{"formula": "CsLi2Sb", "sg": "R-3m, #166", "xc": "LDA", "volume per atom [Å3/atom]": 30}
{"formula": "BaLu2O4", "sg": "Cmcm, #63", "xc": "r2SCAN", "volume per atom [Å3/atom]": 15}
{"formula": "Ca2RhPt3", "sg": "R-3m, #166", "xc": "r2SCAN", "volume per atom [Å3/atom]": 18}
{"formula": "SrLaO4", "sg": "Cm, #8", "xc": "r2SCAN", "volume per atom [Å3/atom]": 16}
{"formula": "Cd3ZnSe2Te2", "sg": "R3m, #160", "xc": "PET-OMat-S (machine-learned potential)", "volume per atom [Å3/atom]": 31}
{"formula": "PbZn3TeSe3", "sg": "Pm, #6", "xc": "r2SCAN", "volume per atom [Å3/atom]": 27}
{"formula": "LaTeF", "sg": "P6_3/mmc, #194", "xc": "PBEsol", "volume per atom [Å3/atom]": 23}
{"formula": "SrY2F8", "sg": "C2/m", "xc": "r2SCAN", "volume per atom [Å3/atom]": 13}
{"formula": "In4P2AsSb", "sg": "P-42m, #111", "xc": "PET-OMAD-S (machine-learned potential)", "volume per atom [Å3/atom]": 28}
{"formula": "HgSnBi2", "sg": "I-42d, #122", "xc": "r2SCAN", "volume per atom [Å3/atom]": 39}
{"formula": "Y3FeSb", "sg": "Pm-3m, #221", "xc": "PET-OMat-S (machine-learned potential)", "volume per atom [Å3/atom]": 27}
{"formula": "RbLi2ScP2", "sg": "P-3m1, #164", "xc": "SG4", "volume per atom [Å3/atom]": 20}
{"formula": "MnIn", "sg": "P6/mmm, #191", "xc": "SevenNet-0 (machine-learned potential)", "volume per atom [Å3/atom]": 20}
{"formula": "SrAgGa3", "sg": "Fmm2, #42", "xc": "MACE-MPA-0 (machine-learned potential)", "volume per atom [Å3/atom]": 22}
{"formula": "MoCu", "sg": "P6_3/mmc, #194", "xc": "LDA", "volume per atom [Å3/atom]": 14}
{"formula": "RhNi2Al3", "sg": "P4/mmm, #123", "xc": "r2SCAN-L", "volume per atom [Å3/atom]": 12}